DFT results

rev-vdW-DF2 predicts that RuO2(a) → RuO(a) + O(a) on the Ru(0001) surface with a preadsorbed oxygen density of 3.9 atoms/nm² (lateral cell area: 1.02 nm²) (remark: this method missed its lab check on clean surfaces' barriers; the layer rearranges into a higher form than its reference, and a lower one may exist) has an activation barrier relative to the adsorbed reactant of 0.51 eV and an activation barrier for the back reaction starting from separately adsorbed products of 0.32 eV.